compound & case & theory & remark & result \\
\hline
Pca2₁ ZrO2 with Y on 6.25% and Nb on 6.25% of the cation sites & unstressed, disorder represented by a single Zr28Y2Nb2O64 quasirandom cell & r²SCAN & - & mean static permittivity (at fixed strain) 27.0; static permittivity along the long axis a (at fixed strain) 22.5; static permittivity along b (at fixed strain) 29.3; static permittivity along the polar axis c (at fixed strain) 29.1 \\
bare copper (111) substrate & band of the S-C stretch of CH2 bonded to C and S (mixed with the skeletal bend at CH2 bonded to C and S; one mode per cell) at the reacting site after the step EtSH → SEt* + H* (EtSH dissociates at a bond to H), cell area 0.9 nm² & rev-vdW-DF2 & such values missed their lab check in r2SCAN+rVV10; the product may have lower forms & harmonic wavenumber 583 cm-1 \\
adsorbed cyclo-CCH2CH2CCHCH2CH2CH on the (211) surface of iridium & - & optB88-vdW//rev-vdW-DF2 & the same calculation in rev-vdW-DF2 missed its lab check & formation energy (against CH4(g) and H2(g)) 5.78 eV \\
a shorted capacitor of wurtzite Al0.67Sc0.33N (0001) between Mo(110) electrodes & 8 cation planes thick, ordered alloy with zigzag chains of the rarer cation, bcc Mo strained to fit the film, abrupt single-domain model, with 2/3 N added for each outermost cation at its top interface & TASK on r2SCAN+rVV10 geometries & not checked against measurements; an electrode reconstructed & difference between the polarities in the two interfaces' mean electron barrier (polarized up minus down) -0.27 eV \\
layer of C adatoms on the Al-terminated (110) surface of Al3Ti & surface cell area 1.4 nm² & r2SCAN+rVV10//rev-vdW-DF2 & not checked against measurements; the surface itself rearranges; lies above a mixture of thinner and denser layers in rev-vdW-DF2 & mean formation energy per adsorbate (2.1 per nm², against CH4(g) and H2(g)) 2.30 eV; mean formation energy per adsorbate (4.3 per nm², against CH4(g) and H2(g)) 2.06 eV \\
the reaction cyclo[C(CH2CH3)(SiCl3)CHCHCHCH]* → (EtCp)* + SiCl3* on Si-terminated IrSi(011) (axes b < a < c) & - & r2SCAN+rVV10//rev-vdW-DF2 & not checked against measurements & reaction energy (each species adsorbed separately) -1.05 eV \\
Ca:Hf0.5Zr0.5O2 in the antipolar Pbca phase, 3.12 cation% Ca, with compensating V_O on 1.56% of O sites & polar-phase (001) in-plane lattice, ε∥ = +3%, this phase in its lowest-energy epitaxial orientation, single quasirandom Zr16Hf15CaO63 supercell & GGA-PBEsol & not checked against measurements & shortest edge of the pseudocubic cell 4.898 Å; middle edge of the pseudocubic cell 5.190 Å; longest edge of the pseudocubic cell 5.402 Å \\
a-InGaZnO (In:Ga:Zn = 1:2:1) & In atom (with a share of the trapped electrons; neighbours O at 2.11, 2.19, 2.34 and 2.43 Å; H at 2.22 Å; nearest metal Ga at 2.60 Å; 2.13 Å from the defect) at an O vacancy holding one H (charge -1; as H on metal; the missing O was bonded to 1 In, 1 Ga and 1 Zn; nearest metals Ga at 1.7 Å, In at 2.1 Å, Zn at 2.5 Å, Ga at 2.9 Å and Ga at 3.1 Å) & r²SCAN & a learned potential made the glass; it may ionize in a larger cell; metals trap two of the electrons, and in HSE06 such forms are almost never as stable as charge +1 & gain of s electrons in the atom's sphere (relative to the same atom without the defect) 0.14 \\
orthorhombic (oIII, Pca2_1) Hf0.5Zr0.5O2 with 1.56% of its oxygen sites left vacant without charge compensation & film orientation (111), biaxial strain -2%, alloy model: one Hf16Zr16O63 SQS, domain state: single, tensor axes: 1 = long axis, 3 = P direction from the fluorite reference & r²SCAN & not checked against measurements & piezoelectric constant e33 -1.92 C/m²; piezoelectric constant e31 -1.38 C/m²; piezoelectric constant e32 -1.71 C/m²; piezoelectric constant e15 -0.19 C/m²; piezoelectric constant e24 0.73 C/m² \\
MgCl2 surface with (10-14) orientation & reaction Mg* + Cl* + H(Me2amd)(g) → Mg(Me2amd)* + HCl(g) (Me2amd = N,N'-dimethylacetamidinate) at a top Mg atom (originally bonded to 5 Cl), 1.56 nm² surface cell & ωB97M-V//r2SCAN+rVV10 & not checked against measurements & reaction energy of the ligand's uptake 0.33 eV \\
gallium arsenide (GaAs) & Ga_As center, charge +1, spin 3/2, about Td symmetry, nucleus: As with 4 Ga at 2.45 to 2.46 Å, 6.94 Å from the atom with the most spin, mean of 12 alike & HSE & the ground state is unsure; the isotropic part lacks core polarization; in a test radical the isotropic part was over 25% off the all-electron value & isotropic ⁷⁵As hyperfine coupling a -0.56 MHz; axial ⁷⁵As hyperfine coupling b (A∥ = a + 2b) 0.56 MHz \\
amorphous InGaZnO4 quenched at 3 K/ps & Zn atom (bonded to 4 O and 1 H; to 4 O without the defect; 2.00 Å from the defect) at an O vacancy holding one H (charge +1; as H on metal; the missing O was bonded to 1 Ga and 2 Zn; nearest metals Ga at 1.5 Å, Zn at 2.0 Å, Zn at 2.6 Å, Ga at 2.9 Å and Ga at 2.9 Å) & HSE06 on r2SCAN geometries & such values missed their lab check; a learned potential made the glass; includes a lasting rearrangement of the glass & quadrupole coupling C_Q of ⁶⁷Zn -17.6 MHz \\
MoS2 (3 layers, stacking AbA/CaC/AbA) & registry given bottom first, anions in caps & r2SCAN+rVV10 & not checked against measurements & share of the conduction band minimum on layer 2 from the bottom 100 %; share of the conduction band minimum on layer 3 from the bottom 0.00 % \\
methylated amorphous SiO2 with 2.8 Si-CH3/nm² and 1.4 OH/nm² (model of SiOCH) & reaction O-H* + SnCl4 → O-SnCl3* + HCl, A = 1.45 nm², P = 10 Pa & transition-state theory on r2SCAN+rVV10 & not checked against measurements; one patch of a glass that a learned potential made; the slab may have a lower form & Arrhenius activation energy of desorption of the gaseous product (250 °C) 0.24 eV; log10 of the prefactor of desorption of the gaseous product in s⁻¹ (250 °C) 14.4; log10 of the rate constant of desorption of the gaseous product in s⁻¹ (250 °C) 12.1 \\
wurtzite AlN in which Mg replaces 4.17% of the cations and O replaces 4.17% of the anions & unstressed, disorder represented by a single Al46Mg2N46O2 quasirandom cell & r2SCAN+rVV10 & - & mean Born effective charge of Al (perpendicular to c) 2.53 e; mean Born effective charge of Al (along c) 2.68 e; mean Born effective charge of Mg (perpendicular to c) 1.86 e; mean Born effective charge of Mg (along c) 2.06 e; mean Born effective charge of N (perpendicular to c) -2.51 e; mean Born effective charge of N (along c) -2.66 e \\
sinoite (Si2N2O) & V_O–N_O, charge +2, spin 1/2, about Cs symmetry, nucleus: O with 2 Si at 1.61 to 1.63 Å, 5.18 Å from the atom with the most spin, mean of 2 alike & DD-PBE0 on HSE06 geometries & - & isotropic ¹⁷O hyperfine coupling a -2.11 MHz; axial ¹⁷O hyperfine coupling b (A∥ = a + 2b) -0.36 MHz; quadrupole coupling eQVzz/h of ¹⁷O -5.29 MHz; net spin on the atom (in its Voronoi cell) 0.002 electrons \\
gaseous SiH3(nBu) & name: butylsilane & ωB97M-V//ωB97X-D3(BJ) & not checked against measurements & vertical ionization energy 10.50 eV; adiabatic ionization energy 9.51 eV \\
AlN(10-10) fully covered with Al–NH2 and N–H groups (one adsorbate per top-layer Al or N) & band of the N-H stretch of NH bonded to Al and Hf (one mode per cell) at the reacting site after the step N-H* + Hf(NEtMe)4 → N-Hf(NEtMe)3* + HNEtMe, cell area 0.9 nm² & GGA-PBEsol & the product may have lower forms & mean length of the stretching bonds 1.036 Å \\
vaporization of 1/2 Mo2O2Cl8(s) as MoCl4O(g) & molecular solid crystallizing in P-1, primitive cell containing 1 formula unit & rev-vdW-DF2 & this method missed its lab check on differences between like compounds; this functional's sublimation energies depend on the pseudopotentials & static sublimation energy (no vibrations) 75.0 kJ/mol; sublimation enthalpy at 298 K 70.2 kJ/mol \\
the reaction Ru(C2H5)Cp(CO)2* + H* → Ru(C2H5)(CO)2* + CpH* on Ru(0001) & - & rev-vdW-DF2 & this method puts whole depositions too far uphill & reaction energy (each species adsorbed separately) -0.58 eV \\
aqueous oxidation of the Si-As bond of Si(OH)3-AsH2 (a cluster model of arsenic-doped silicon) by peracetic acid & extra explicit H2O: 3, etchant: 1 mol/L, reaction type: multistep oxidation & LC-ωPBE-D3(BJ)/SMD//B3LYP-D4 & this method missed its lab check; the change with temperature is unreliable; B3LYP-D4 and ωB97M-V disagree, so the saddle may be misplaced & log10 of the Eyring rate per bond in s⁻¹ (80 °C, 1 mol/L of etchant) -4.1 \\
the gas-phase dissociative electron attachment e⁻ + CF3CF2CHF2 → CF3CF2CHF + F⁻ & parent molecule: 1,1,1,2,2,3,3-heptafluoropropane & r2SCAN-D4//ωB97X-D3(BJ) & not checked against measurements & thermochemical threshold energy at 0 K 1.53 eV \\
O vacancy with added 2 H near the interface of amorphous Al2O3 on β-Ga2O3(-201) & 1.1 Å deep in a-Al2O3, measured from interface 1 & r²SCAN & one site in one model; the passivant doesn't stay bonded at the defect; a nearby site is lower; a lower state of another sort isn't counted; includes a wider rearrangement of the stack; its depth differs with its charge; the same calculation in HSE06 missed its lab check & transition level above valence band of β-Ga2O3 (+4/+2) 0.97 eV \\
polar o-Hf0.5Zr0.5O2 with 6.25% of the cations replaced by Ga and 1.56% of the O sites left vacant as compensation & Hf15Zr15Ga2O63 SQS (one configuration), (001) film strained biaxially by -1%, collective polarization reversal with role reversal of polar and spacer layers & LDA & the same calculation in r2SCAN+rVV10 missed its lab check; real films switch at far lower fields & intrinsic coercive field from the path's steepest slope (forward) 7.7 MV/cm; intrinsic coercive field from the path's steepest slope (backward) 5.8 MV/cm \\
Cu2O(100) surface bearing 5.6 bridging OH groups per nm², representing the native oxide of copper & reaction Hf(NMe2)4 → Hf(NMe2)3* + NMe2* (Hf(NMe2)4 = tetrakis(dimethylamido)hafnium) at a full inhibitor layer of butylphosphonic acid (bound by BuPO3H2 + OH* → PC4H10O3* + H2O; 5.6 per nm²), less one molecule per cell,, 1.43 nm² supercell & HSE06-D3(BJ)//r2SCAN+rVV10 & not checked against measurements; from a constrained structure, not a true saddle; the reference layer relaxed to a lower form & transition-state energy (relative to the separated reactants) 7.37 eV; activation barrier (from the adsorbed state) 8.10 eV \\
hydroxylated m-HfO2(-111) with terminal and bridging OH coverages of 2.3 and 2.3 nm⁻² & O atom (bonded to C) of intact adsorbed Mo(CO)6, surface concentration Γ = 0.76 nm⁻² & HSE06 ΔSCF on r2SCAN+rVV10 geometries & not checked against measurements; a bond of the surface opens & core-level O 1s binding-energy shift (relative to O bonded to C in gaseous hexacarbonylmolybdenum) -1.77 eV \\
interstitial H near the interface of amorphous SiO2 on amorphous InGaZnO4 (model 2) & 0.4 Å into the amorphous SiO2 from interface 2, bonded to 1 O at charge +1, bonded to 1 Zn at charge -1 & HISS & one site in one model; the H stays a proton, with its electrons on the stack's own atoms; its depth differs with its charge; the same calculation in HSE06 missed its lab check & effective correlation energy U (charge 0) -2.99 eV \\
HCOOH* → CHOH* + O* on Cp-precovered Mo(110) (2.3 Cp/nm²) & surface cell area 1.75 nm² & rev-vdW-DF2 & this method missed its lab check on clean surfaces' barriers; the barrier may be too high, as the path starts above the reactants' lowest state; any barrier to entering the layer is left out & energy of the transition state relative to the gas-phase reactant -1.18 eV \\
Si0.5Ge0.5(100)-(2×1) surface, each dimer atom capped by one Cl & etch step (*Ge)(*GeCl)(*Si)SiCl + HCl(g) → (*GeCl)(*Si)SiCl2 + *GeH (HCl breaking the Si-Ge back bond), 1.22 nm² surface cell & HSE06-D3(BJ)//r2SCAN+rVV10 & r2SCAN+rVV10 missed its lab check on barriers; one random arrangement of the alloy & activation barrier (from the adsorbed state) 1.69 eV; transition-state energy (relative to the separated reactants) 1.51 eV; reverse barrier 1.23 eV; overall barrier (largest rise from any state to a later one) 1.69 eV \\
diamond (C) & Fe_C center, 1 × 10²⁰ neutral defects per cubic centimeter & r2SCAN + T-matrix and Boltzmann transport & this method missed its lab check & lattice thermal conductivity at 300 K (free paths limited by boundaries to 20 nm) 63.3 W/(m K); lattice thermal conductivity at 300 K (free paths limited by boundaries to 100 nm) 171 W/(m K); lattice thermal conductivity at 300 K (free paths limited by boundaries to 1000 nm) 333 W/(m K) \\
peroxide O-O dimer (self-trapped holes, defect charge +2) in amorphous In-Zn-O (1:5 In:Zn) & on atoms within a few Å of an O site at the top of the valence band, originally bonded to Zn at 1.88 Å, Zn at 2.01 Å, Zn at 2.06 Å, Zn at 2.09 Å, Fermi level at the conduction band minimum, against the perfect film & DD-PBE0 & a learned potential made the glass; not checked against measurements, and a related check on crystals missed; one site in one model & formation energy (charge +2) 2.93 eV \\
CH2-bridged OSG (SiCOH) with CH2 at 25% of the bridging sites (modeled as Si32C16O48H32) & reaction Si-O + HF → Si-F + H-O of one molecule with one Si-O bond, single site chosen for a low-energy transition state: bond length 1.62 Å, Si under attack with 3 O and 1 C neighbors, departing O with 2 Si neighbors and a bond angle of 127° & rev-vdW-DF2 on r2SCAN+rVV10 geometries & the same calculation in r2SCAN+rVV10 missed its lab check on reaction energies; the glass is a bond-switching model; the attacked bond doesn't fully break & reaction energy (from the free gas and the empty glass, negative if favourable) 0.13 eV \\